Computed values

Task: estimate the PBEsol on r2SCAN+rVV10 geometries result for a Hf0.5Zr0.5O2(001) thin-film capacitor (monoclinic P21/c phase, W(110) electrodes, short-circuited) (8 cation planes thick, ordered alloy, clamped to the polar phase's lattice, twofold axis a along the polar phase's long axis, bcc W strained to fit the film, abrupt single-domain model) (remark: the same calculation in HSE06 missed its lab check).
Answer: (φn,top + φn,bottom)/2 0.82 eV and average p-type Schottky barrier height of the two interfaces 2.95 eV

Task: estimate the spin-polarized r2SCAN+rVV10 on geometries relaxed without spin result for a shorted capacitor of wurtzite AlN (0001) between Ti-ended TiN(111) electrodes (10 cation planes thick, rock-salt TiN strained to fit the film, abrupt single-domain model) (remark: the same calculation in HSE06 missed its lab check; sensitive to spin).
Answer: conduction-band offset from the electrode Fermi level (P away from the interface) 2.30 eV, n-type SBH (polarization into the interface) 2.54 eV, hole SBH at the interface on the tail side of the polarization vector 2.64 eV and hole barrier height for polarization directed toward the interface 2.40 eV

Task: estimate the LDA on r2SCAN+rVV10 geometries result for a ferroelectric Pca2_1 Hf0.5Zr0.5O2(001) film sandwiched between Mo(110) electrodes under short-circuit conditions (8 cation planes thick, ordered alloy, bcc Mo strained to fit the film, abrupt single-domain model, polarization counted from cubic fluorite, with 1/2 O removed and 1/2 N added for each outermost cation at its top interface, polarized toward the top interface) (remark: the same calculation in HSE06 missed its lab check).
Answer: conduction-band offset from the electrode Fermi level (P away from the interface) 1.33 eV, n-type SBH (polarization into the interface) 1.09 eV, hole SBH at the interface on the tail side of the polarization vector 2.68 eV and hole barrier height for polarization directed toward the interface 2.92 eV

Task: estimate the PBEsol on r2SCAN+rVV10 geometries result for a wurtzite GaN(0001) film sandwiched between C-terminated TaC(111) electrodes under short-circuit conditions (thickness 8 cation planes, NaCl-type TaC strained to the film, monodomain) (remark: the same calculation in HSE06 missed its lab check; an interface reacted; in GaN, electron barriers came out too high and hole barriers too low).
Answer: conduction-band offset from the electrode Fermi level (P away from the interface) 0.45 eV, n-type SBH (polarization into the interface) 1.24 eV, hole SBH at the interface on the tail side of the polarization vector 1.45 eV and hole barrier height for polarization directed toward the interface 0.66 eV

Task: estimate the PBEsol on r2SCAN+rVV10 geometries result for a shorted capacitor of polar (Pca21) HfO2 (111) between N-ended VN(111) electrodes (6 cation planes thick, rock-salt VN strained to fit the film, abrupt single-domain model, polarization counted from cubic fluorite) (remark: the same calculation in HSE06 missed its lab check; the electrode is strained by up to 7.3%; an electrode reconstructed; sensitive to the k-mesh; sensitive to spin).
Answer: conduction-band offset from the electrode Fermi level (P away from the interface) 1.44 eV, n-type SBH (polarization into the interface) 1.57 eV, hole SBH at the interface on the tail side of the polarization vector 2.94 eV and hole barrier height for polarization directed toward the interface 2.81 eV

Q: What does LDA on r2SCAN+rVV10 geometries give for a ferroelectric Pca2_1 Hf0.5Zr0.5O2(001) film sandwiched between Al(111) electrodes under short-circuit conditions (thickness = 8 cation planes, ordered alloy configuration, misfit strain applied to the fcc Al electrodes, abrupt interfaces and a single domain assumed, polarization w.r.t. nonpolar cubic fluorite) (remark: the same calculation in HSE06 missed its lab check; the electrode is strained by up to 6.9%)?
A: The conduction-band offset from the electrode Fermi level (P away from the interface) is 1.17 eV, the n-type SBH (polarization into the interface) is 1.21 eV, the hole SBH at the interface on the tail side of the polarization vector is 2.80 eV and the hole barrier height for polarization directed toward the interface is 2.76 eV.

Q: What does spin-polarized r2SCAN+rVV10 on geometries relaxed without spin give for a shorted capacitor of polar (Pca21) Hf0.5Zr0.5O2 (111) between Ti(0001) electrodes (6 cation planes thick, ordered alloy, hcp Ti strained to fit the film, abrupt single-domain model, polarization counted from cubic fluorite) (remark: the same calculation in HSE06 missed its lab check; the electrode is strained by up to 7.9%; an electrode reconstructed)?
A: The conduction-band offset from the electrode Fermi level (P away from the interface) is 0.98 eV, the n-type SBH (polarization into the interface) is 1.13 eV, the hole SBH at the interface on the tail side of the polarization vector is 3.59 eV and the hole barrier height for polarization directed toward the interface is 3.44 eV.

Task: estimate the TASK on r2SCAN+rVV10 geometries result for a ferroelectric Pca2_1 ZrO2(001) film sandwiched between Rh(111) electrodes under short-circuit conditions (sharp-interface monodomain model, 8 cation planes, fcc Rh strained to the film's in-plane cell, cubic fluorite reference for P) (remark: the same calculation in HSE06 missed its lab check).
Answer: conduction-band offset from the electrode Fermi level (P away from the interface) 2.39 eV, n-type SBH (polarization into the interface) 2.82 eV, hole SBH at the interface on the tail side of the polarization vector 2.73 eV and hole barrier height for polarization directed toward the interface 2.30 eV

Q: What does TASK on r2SCAN+rVV10 geometries give for a polar orthorhombic HfO2(111) thin film (space group Pca2_1) with iridium (111) top and bottom electrodes shorted together (sharp-interface monodomain model, 6 cation planes, fcc Ir strained to the film's in-plane cell, cubic fluorite reference for P) (remark: the same calculation in HSE06 missed its lab check)?
A: The conduction-band offset from the electrode Fermi level (P away from the interface) is 3.02 eV, the n-type SBH (polarization into the interface) is 3.16 eV, the hole SBH at the interface on the tail side of the polarization vector is 2.78 eV and the hole barrier height for polarization directed toward the interface is 2.64 eV.

Q: What does HSE06 band edges on the r2SCAN+rVV10 line-up give for a shorted capacitor of wurtzite Ga0.67Sc0.33N (0001) between Ti(0001) electrodes (8 cation planes thick, ordered alloy with zigzag chains of the rarer cation, hcp Ti strained to fit the film, single domain) (remark: this method missed its lab check; an electrode reconstructed; an interface reacted)?
A: The conduction-band offset from the electrode Fermi level (P away from the interface) is 1.33 eV, the n-type SBH (polarization into the interface) is 1.94 eV, the hole SBH at the interface on the tail side of the polarization vector is 2.99 eV and the hole barrier height for polarization directed toward the interface is 2.38 eV.

Task: estimate the PBEsol with a finer k-mesh on r2SCAN+rVV10 geometries result for a short-circuited capacitor of tetragonal P42/nmc Hf0.5Zr0.5O2(100) with Ti-terminated TiN(111) electrodes (8 cation planes thick, ordered alloy, clamped to the polar phase's lattice, pseudocubic indices, fourfold axis in the plane along the polar phase's long axis, rock-salt TiN strained to fit the film, abrupt single-domain model) (remark: the same calculation in HSE06 missed its lab check).
Answer: (φn,top + φn,bottom)/2 0.46 eV and average p-type Schottky barrier height of the two interfaces 3.79 eV

Q: What does PBEsol with a finer k-mesh on r2SCAN+rVV10 geometries give for a wurtzite Al0.67Sc0.33N(0001) capacitor with short-circuited Al(111) electrodes (8 cation planes thick, ordered alloy with zigzag chains of the rarer cation, fcc Al strained to fit the film, abrupt single-domain model, with 1/3 O added for each outermost cation at its top interface, polarized away from the top interface) (remark: the same calculation in HSE06 missed its lab check; an electrode reconstructed)?
A: The conduction-band offset from the electrode Fermi level (P away from the interface) is 1.52 eV, the n-type SBH (polarization into the interface) is 0.75 eV, the hole SBH at the interface on the tail side of the polarization vector is 1.05 eV and the hole barrier height for polarization directed toward the interface is 1.83 eV.

Q: What does PBEsol on r2SCAN+rVV10 geometries give for a shorted capacitor of tetragonal (P4mm) PbTiO3 (001) between Pt(001) electrodes (17 cation planes thick, ending in TiO2, at -2% biaxial strain, fcc Pt strained to fit the film, abrupt single-domain model) (remark: the same calculation in HSE06 missed its lab check)?
A: The conduction-band offset from the electrode Fermi level (P away from the interface) is 0.98 eV, the n-type SBH (polarization into the interface) is 1.21 eV, the hole SBH at the interface on the tail side of the polarization vector is 0.77 eV and the hole barrier height for polarization directed toward the interface is 0.53 eV.

Task: estimate the PBEsol on r2SCAN+rVV10 geometries result for a wurtzite Al0.67Sc0.33N(0001) film sandwiched between Ta-terminated TaN(111) electrodes under short-circuit conditions (film thickness 8 cation planes, less abundant cation ordered in zigzag chains, rock-salt-structured TaN strained in-plane to match the film, atomically sharp interfaces, single-domain state) (remark: the same calculation in HSE06 missed its lab check; the electrode is strained by up to 5.4%; a band edge is near the Fermi level in r2SCAN+rVV10, so carriers may spill into the film).
Answer: conduction-band offset from the electrode Fermi level (P away from the interface) 0.61 eV, n-type SBH (polarization into the interface) -0.04 eV, hole SBH at the interface on the tail side of the polarization vector 1.98 eV and hole barrier height for polarization directed toward the interface 2.64 eV

Task: estimate the LDA on r2SCAN+rVV10 geometries result for a shorted capacitor of tetragonal (P4mm) BaTiO3 (001) between Pt(001) electrodes (21 cation planes thick, ending in BaO, fcc Pt strained to fit the film, abrupt single-domain model) (remark: the same calculation in HSE06 missed its lab check).
Answer: conduction-band offset from the electrode Fermi level (P away from the interface) 0.43 eV, n-type SBH (polarization into the interface) 0.79 eV, hole SBH at the interface on the tail side of the polarization vector 1.35 eV and hole barrier height for polarization directed toward the interface 0.99 eV

Task: estimate the RPBE on r2SCAN+rVV10 geometries result for a shorted capacitor of wurtzite AlN (0001) between VN(110) electrodes (8 cation planes thick, rock-salt VN strained to fit the film, abrupt single-domain model) (remark: the same calculation in HSE06 missed its lab check; the electrode is strained by up to 7.3%; an electrode reconstructed).
Answer: conduction-band offset from the electrode Fermi level (P away from the interface) 2.63 eV, n-type SBH (polarization into the interface) 2.17 eV, hole SBH at the interface on the tail side of the polarization vector 1.69 eV and hole barrier height for polarization directed toward the interface 2.16 eV

Task: estimate the PBEsol with a finer k-mesh on r2SCAN+rVV10 geometries result for a shorted capacitor of wurtzite GaN (0001) between Ag(111) electrodes (8 cation planes thick, fcc Ag strained to fit the film, abrupt single-domain model) (remark: the same calculation in HSE06 missed its lab check; in GaN, electron barriers came out too high and hole barriers too low).
Answer: conduction-band offset from the electrode Fermi level (P away from the interface) 1.50 eV, n-type SBH (polarization into the interface) 0.71 eV, hole SBH at the interface on the tail side of the polarization vector 0.45 eV and hole barrier height for polarization directed toward the interface 1.24 eV

Q: What does PBEsol on r2SCAN+rVV10 geometries give for a polar o-phase (Pca21) Hf0.5Zr0.5O2 (001) layer between two grounded Co-terminated CoSi2 (001) contacts (8 cation layers thick, ordered alloy, fluorite-type CoSi2 strained to match the film, abrupt interfaces, single domain, polarization referenced to cubic fluorite) (remark: the same calculation in HSE06 missed its lab check; the electrode is strained by up to 5.1%)?
A: The conduction-band offset from the electrode Fermi level (P away from the interface) is 1.38 eV, the n-type SBH (polarization into the interface) is 2.44 eV, the hole SBH at the interface on the tail side of the polarization vector is 2.68 eV and the hole barrier height for polarization directed toward the interface is 1.62 eV.

Q: What does HSE06 band edges on the r2SCAN+rVV10 line-up give for a (001)-oriented ferroelectric PbTiO3 film (P4mm) sandwiched between short-circuited nickel-terminated NiAl(001) electrodes (17 cation layers, PbO-terminated, CsCl-type NiAl strained to match the film, abrupt interfaces, single domain) (remark: this method missed its lab check)?
A: The conduction-band offset from the electrode Fermi level (P away from the interface) is 1.59 eV, the n-type SBH (polarization into the interface) is 0.92 eV, the hole SBH at the interface on the tail side of the polarization vector is 1.33 eV and the hole barrier height for polarization directed toward the interface is 2.00 eV.

Task: estimate the LDA on r2SCAN+rVV10 geometries result for a ferroelectric Pca2_1 Hf0.5Zr0.5O2(111) film sandwiched between Ru(0001) electrodes under short-circuit conditions (6 cation planes thick, ordered alloy, hcp Ru strained to fit the film, abrupt single-domain model, polarization counted from cubic fluorite, with 1/2 O removed and 1/2 F added for each outermost cation at its top interface, polarized away from the top interface) (remark: the same calculation in HSE06 missed its lab check).
Answer: conduction-band offset from the electrode Fermi level (P away from the interface) 1.29 eV, n-type SBH (polarization into the interface) 1.70 eV, hole SBH at the interface on the tail side of the polarization vector 2.66 eV and hole barrier height for polarization directed toward the interface 2.25 eV

Q: What does RPBE on r2SCAN+rVV10 geometries give for a (001)-oriented ferroelectric PbTiO3 film (P4mm) sandwiched between short-circuited ruthenium-terminated RuAl(001) electrodes (17 cation layers, PbO-terminated, CsCl-type RuAl strained to match the film, abrupt interfaces, single domain) (remark: the same calculation in HSE06 missed its lab check; the electrode is strained by up to 8.0%)?
A: The conduction-band offset from the electrode Fermi level (P away from the interface) is 0.34 eV, the n-type SBH (polarization into the interface) is 0.46 eV, the hole SBH at the interface on the tail side of the polarization vector is 1.45 eV and the hole barrier height for polarization directed toward the interface is 1.34 eV.

Q: What does r2SCAN+rVV10 give for a short-circuited Ir(001)/KNbO3(001)/Ir(001) capacitor with a tetragonal P4mm film (17 cation planes thick, ending in KO, fcc Ir strained to fit the film, abrupt single-domain model) (remark: the same calculation in HSE06 missed its lab check; carriers spilled into the film in r2SCAN+rVV10, so barriers and fields reflect a pinned band edge, not the interface)?
A: The conduction-band offset from the electrode Fermi level (P away from the interface) is 0.54 eV, the n-type SBH (polarization into the interface) is -0.02 eV, the hole SBH at the interface on the tail side of the polarization vector is 1.44 eV and the hole barrier height for polarization directed toward the interface is 2.00 eV.

Task: estimate the r2SCAN+rVV10 result for a short-circuited Pd(001)/BaTiO3(001)/Pd(001) capacitor with a tetragonal P4mm film (17 cation planes thick, ending in BaO, fcc Pd strained to fit the film, abrupt single-domain model) (remark: the same calculation in HSE06 missed its lab check).
Answer: conduction-band offset from the electrode Fermi level (P away from the interface) 1.24 eV, n-type SBH (polarization into the interface) 0.94 eV, hole SBH at the interface on the tail side of the polarization vector 0.98 eV and hole barrier height for polarization directed toward the interface 1.28 eV

Q: What does RPBE on r2SCAN+rVV10 geometries give for a (001)-oriented SrRuO3/P4mm-BaTiO3/SrRuO3 heterostructure with RuO2-terminated electrodes under short-circuit boundary conditions (17 cation planes thick, ending in BaO, cubic perovskite SrRuO3 strained to fit the film, abrupt single-domain model, with La in place of all the outermost cations at its top interface, polarized away from the top interface, reached by spontaneous reversal from the opposite polarity) (remark: the same calculation in HSE06 missed its lab check; sensitive to spin; a band edge is near the Fermi level in r2SCAN+rVV10, so carriers may spill into the film)?
A: The conduction-band offset from the electrode Fermi level (P away from the interface) is 0.26 eV, the n-type SBH (polarization into the interface) is -0.01 eV, the hole SBH at the interface on the tail side of the polarization vector is 1.65 eV and the hole barrier height for polarization directed toward the interface is 1.91 eV.